Simulation summary

Task: estimate the PBE result for WIrO6 in P4/mmm (+1% biaxial strain in the (100) plane).
Answer: mean density of states in a window of roughly ±0.2 eV centred on EF 0.414 states/eV per atom, total energy per atom referenced to zero strain 3.117 meV per atom and average in-plane stress (tensile positive) 3.804 GPa

Task: estimate the PBE result for NaGaOS in No. 156.
Answer: mean density of states in a window of roughly ±0.2 eV centred on EF 0.344 states/eV per atom

Q: What does revPBE give for PtAg₃ in No. 65?
A: The mean density of states in a window of roughly ±0.2 eV centred on EF is 0.332 states/eV per atom and the ⟨vF⟩ is 8.045 10⁵ m/s.

Q: What does PBE give for LiPdGa₂ in No. 225?
A: The mean density of states in a window of roughly ±0.2 eV centred on EF is 0.264 states/eV per atom and the ⟨vF⟩ is 10.05 10⁵ m/s.

Task: estimate the PBEsol result for WMo₃N₂ in No. 44.
Answer: mean density of states in a window of roughly ±0.2 eV centred on EF 0.544 states/eV per atom

Task: estimate the LDA result for 1T-TiSe₂ (+1% (0001) biaxial strain) (remark: doubtful: the average over energy may be far from the value at the Fermi level itself, and can even change the other way).
Answer: mean density of states in a window of roughly ±0.2 eV centred on EF 0.341 states/eV per atom

Q: What does r2SCAN+D3(BJ)-ATM give for LiIn3 in Pm-3m?
A: The mean density of states in a window of roughly ±0.2 eV centred on EF is 0.371 states/eV per atom.

Q: What does PBE give for L12 VRh₃ (+2.4% [001] uniaxial strain)?
A: The mean density of states in a window of roughly ±0.2 eV centred on EF is 0.620 states/eV per atom and the ⟨vF⟩ is 4.696 10⁵ m/s.

Q: What does LDA give for TiNi in No. 166 (9 GPa)?
A: The mean density of states in a window of roughly ±0.2 eV centred on EF is 1.133 states/eV per atom, the ⟨vF⟩ is 3.349 10⁵ m/s and the ΔH relative to the CsCl structure type is 268.5 meV per atom.

Task: estimate the PBE result for CoPtPdNi in Pm.
Answer: mean density of states in a window of roughly ±0.2 eV centred on EF 1.220 states/eV per atom, spin polarization P close to the Fermi level -64.63 % and largest atomic spin magnetic moment 1.947 Bohr magnetons

Q: What does r2SCAN give for TaHf2 in Fd-3m?
A: The mean density of states in a window of roughly ±0.2 eV centred on EF is 2.048 states/eV per atom.

Q: What does PBEsol give for C₂Si₃ in No. 8 (uniaxial ε_[100] = -3.6%, ε⊥ = 0)?
A: The mean density of states in a window of roughly ±0.2 eV centred on EF is 0.117 states/eV per atom, the total energy per atom referenced to zero strain is 18.32 meV per atom and the σ (uniaxial, tension positive) is -14.20 GPa.